## CrRh3, (100) film, about 8 Å thick
DFT (PBEsol) results
a-axis length: 3.741 angstrom
lattice constant b: 7.465 angstrom
average nearest-neighbor distance ⟨dNN⟩: 2.541 angstrom
height difference Δz between the highest and lowest atoms: 5.495 angstrom

## monoclinic WMo3SSe7 in Pm, #6
r2SCAN+rVV10 results
a-axis length: 5.692 angstrom
lattice constant b: 3.288 angstrom
unit cell dimension c: 13.05 angstrom

## TiNb3C2N2 in R3m
r2SCAN meta-GGA results
a-axis length: 3.119 angstrom
unit cell dimension c: 30.64 angstrom

## Sr5O4 in I4/m
r2SCAN meta-GGA results
a-axis length: 8.326 angstrom
unit cell dimension c: 5.235 angstrom
crystallographic density Dx: 4.595 g/cc
average nearest-neighbor distance ⟨dNN⟩: 2.539 angstrom
minimum distance between any two atoms: 2.525 angstrom

## rhombohedral Ba2Pd6GaAs in R-3m, #166
r2SCAN meta-GGA results
a-axis length: 6.666 angstrom
unit cell dimension c: 17.08 angstrom

## Sr2Rh, (111) film, about 8 Å thick
DFT (PBEsol) results
a-axis length: 5.086 angstrom
average nearest-neighbor distance ⟨dNN⟩: 3.108 angstrom
height difference Δz between the highest and lowest atoms: 6.469 angstrom

## rhombohedral Co4ZnGa3 in R-3m, #166
DFT (PBEsol) results
a-axis length: 4.008 angstrom
unit cell dimension c: 19.64 angstrom
crystallographic density Dx: 9.304 g/cc
average nearest-neighbor distance ⟨dNN⟩: 2.437 angstrom
minimum distance between any two atoms: 2.426 angstrom

## orthorhombic Ta3W2C5 in Immm, #71
r2SCAN meta-GGA results
a-axis length: 3.127 angstrom
lattice constant b: 4.427 angstrom
unit cell dimension c: 15.61 angstrom
crystallographic density Dx: 14.92 g/cc
average nearest-neighbor distance ⟨dNN⟩: 2.201 angstrom
minimum distance between any two atoms: 2.193 angstrom

## orthorhombic La2Pd3TiGe4 in C222, #21, Cd incorporated on the Pd sublattice (CdPd) (5-fold site), 1 out of 9
r2SCAN meta-GGA results
a-axis length: 6.126 angstrom
lattice constant b: 6.113 angstrom
unit cell dimension c: 10.73 angstrom
average of the 5 shortest interatomic distances from the doping site: 2.692 angstrom
relative variation of the volume per atom: 1.534 %

## TiPd2Sn, (110) thin film, roughly 9 angstroms thick
DFT (PBEsol) results
a-axis length: 4.511 angstrom
lattice constant b: 6.379 angstrom
average nearest-neighbor distance ⟨dNN⟩: 2.676 angstrom
height difference Δz between the highest and lowest atoms: 7.209 angstrom

## Cu2HfSe3 in P-1, Cl substituting for Se (next to 3 Cu and 3 Hf), 1 in 12
r2SCAN meta-GGA results
a-axis length: 3.827 angstrom
lattice constant b: 6.922 angstrom
unit cell dimension c: 9.746 angstrom
average of the 6 shortest interatomic distances from the doping site: 2.885 angstrom
relative variation of the volume per atom: 0.300 %

## orthorhombic PtAgF4 in Fmmm, #69
DFT (PBEsol) results
a-axis length: 7.999 angstrom
lattice constant b: 8.007 angstrom
unit cell dimension c: 10.54 angstrom

## orthorhombic Y6RuRh5 in Cmmm, #65
r2SCAN meta-GGA results
a-axis length: 4.826 angstrom
lattice constant b: 14.48 angstrom
unit cell dimension c: 6.813 angstrom

## Co4Pt5Ni in P4/mmm, Mn substituting for Co (site 2 of 2), 25% Mn
r2SCAN meta-GGA results
a-axis length: 2.721 angstrom
unit cell dimension c: 18.37 angstrom
average of the 12 shortest interatomic distances from the doping site: 2.732 angstrom
relative variation of the volume per atom: 2.309 %

## NbV4Fe5 in P4/mmm
r2SCAN meta-GGA results
remark: doubtful
a-axis length: 2.945 angstrom
unit cell dimension c: 15.07 angstrom

## GaAlP2 in C2/m
HSE06 hybrid DFT results
a-axis length: 13.11 angstrom
lattice constant b: 3.856 angstrom
unit cell dimension c: 6.678 angstrom
crystallographic density Dx: 3.166 g/cc
average nearest-neighbor distance ⟨dNN⟩: 2.297 angstrom
lattice angle β of the conventional cell: 99.78 deg

## CdI2-type HfS2
r2SCAN+D3(BJ) results
a-axis length: 3.620 angstrom
unit cell dimension c: 5.864 angstrom
crystallographic density Dx: 6.054 g/cc
average nearest-neighbor distance ⟨dNN⟩: 2.534 angstrom
avg. interlayer spacing: 5.864 angstrom
observed: a = 3.63 Å (1T), density 6.03 g/cm³ (hexagonal, theoretical density)

## tetragonal Sr4Bi2S in I4/mmm, #139
HSE06 hybrid DFT results
a-axis length: 5.500 angstrom
unit cell dimension c: 17.54 angstrom
crystallographic density Dx: 5.013 g/cc
average nearest-neighbor distance ⟨dNN⟩: 3.012 angstrom
mean Sr–neighbor distance (2 nearest neighbors): 2.979 angstrom

## rhombohedral Ba2YbBiO6 in R-3, #148
r2SCAN meta-GGA results
a-axis length: 6.064 angstrom
unit cell dimension c: 14.72 angstrom

## rhombohedral Sc2In2AlN5 in R-3m, #166, Ti incorporated on the Sc sublattice (TiSc), 1 out of 8
r2SCAN meta-GGA results
a-axis length: 3.165 angstrom
unit cell dimension c: 38.58 angstrom
average of the 6 shortest interatomic distances from the doping site: 2.175 angstrom
relative variation of the volume per atom: -0.817 %

## orthorhombic GaAl2BP4 in Amm2, #38, Zn incorporated on the Al sublattice (ZnAl), 1 out of 8
r2SCAN meta-GGA results
a-axis length: 3.672 angstrom
lattice constant b: 7.382 angstrom
unit cell dimension c: 10.67 angstrom
average of the 4 shortest interatomic distances from the doping site: 2.339 angstrom
relative variation of the volume per atom: -0.546 %

## orthorhombic Fe5Pt4Ni in Pmmm, #47
DFT (PBEsol) results
a-axis length: 2.662 angstrom
lattice constant b: 3.675 angstrom
unit cell dimension c: 13.22 angstrom
crystallographic density Dx: 14.36 g/cc
average nearest-neighbor distance ⟨dNN⟩: 2.563 angstrom
minimum distance between any two atoms: 2.408 angstrom

## Y5Ge6 in Cmmm, Ga substituting for Ge (9-fold site), 16.7% Ga
r2SCAN meta-GGA results
a-axis length: 3.989 angstrom
lattice constant b: 29.14 angstrom
unit cell dimension c: 4.263 angstrom
average of the 9 shortest interatomic distances from the doping site: 2.960 angstrom
relative variation of the volume per atom: 0.770 %

## Ga3Al3P5Sb in Cm, Ge substituting for Al (site 1 of 3), 1 in 9
r2SCAN meta-GGA results
a-axis length: 17.14 angstrom
lattice constant b: 3.960 angstrom
unit cell dimension c: 7.910 angstrom
average of the 4 shortest interatomic distances from the doping site: 2.406 angstrom
relative variation of the volume per atom: 0.258 %

## orthorhombic TiNb3Mo4 in Pmmm, #47
r2SCAN meta-GGA results
a-axis length: 3.210 angstrom
lattice constant b: 4.541 angstrom
unit cell dimension c: 9.028 angstrom

## MnPd2In in Fm-3m, Fe substituting for Mn, 1 in 8
r2SCAN meta-GGA results
a-axis length: 6.366 angstrom
average of the 8 shortest interatomic distances from the doping site: 2.719 angstrom
relative variation of the volume per atom: -0.454 %

## triclinic Cd4HgS2Se3 in P1, #1, Cl incorporated on the S sublattice (ClS) (next to 4 Cd), 1 out of 6
r2SCAN meta-GGA results
a-axis length: 4.316 angstrom
lattice constant b: 6.065 angstrom
unit cell dimension c: 11.37 angstrom
average of the 4 shortest interatomic distances from the doping site: 2.821 angstrom
relative variation of the volume per atom: 2.221 %

## cubic IrRhZnGa in F-43m, #216, Pd incorporated on the Ir sublattice (PdIr), doped with 12.5% palladium
r2SCAN meta-GGA results
a-axis length: 6.000 angstrom
average of the 8 shortest interatomic distances from the doping site: 2.620 angstrom
relative variation of the volume per atom: 0.168 %

## Co2CuSi2 in P4/mbm, Fe substituting for Co, 1 in 12
r2SCAN meta-GGA results
a-axis length: 6.549 angstrom
unit cell dimension c: 2.572 angstrom
average of the 13 shortest interatomic distances from the doping site: 2.537 angstrom
relative variation of the volume per atom: 0.082 %

## Mn2AgSnSe4 in I-42m, Ga substituting for Sn, 1 in 4
DFT (PBEsol) results
a-axis length: 5.826 angstrom
unit cell dimension c: 11.74 angstrom
average of the 4 shortest interatomic distances from the doping site: 2.430 angstrom
relative variation of the volume per atom: -2.082 %

## SrTiSn2O6 in P4mm
DFT (PBEsol) results
a-axis length: 3.954 angstrom
unit cell dimension c: 8.220 angstrom
crystallographic density Dx: 6.059 g/cc
average nearest-neighbor distance ⟨dNN⟩: 2.070 angstrom
mean Sr–neighbor distance (12 nearest neighbors): 2.793 angstrom

## tetragonal Ti3Ag2 in I4/mmm, #139, Pb incorporated on the Ag sublattice (PbAg), 1 out of 18
r2SCAN meta-GGA results
a-axis length: 3.245 angstrom
unit cell dimension c: 16.29 angstrom
average of the 14 shortest interatomic distances from the doping site: 3.056 angstrom
relative variation of the volume per atom: 1.148 %